{"compound": "Fe2KSe2", "space_group": "I4/mmm", "method": "GGA-PBEsol", "net moment [μB/atom]": 1.2}
{"compound": "BeHg5S4Te2", "space_group": "P3m1, No. 156", "system": "lattice fixed to that of BeCd5S4Te2", "method": "r²SCAN", "mean distance to the nearest neighbour [Å]": 2.496, "mean distance from the Hg site to its 4 nearest neighbours [Å]": 2.618}
{"compound": "Ti3Ni2Cu", "space_group": "P-3m1, No. 164", "method": "GGA-PBEsol", "density of states within about 0.2 eV of the Fermi level [states/eV per atom]": 1.296}
{"compound": "AuNiCo6In4", "space_group": "P3m1, No. 156", "method": "vdW-DF2", "density of states within about 0.4 eV of the Fermi level [states/eV per atom]": 1.141, "spin polarisation near the Fermi level [%]": -56.58, "largest spin moment on one atom [μB]": 1.693}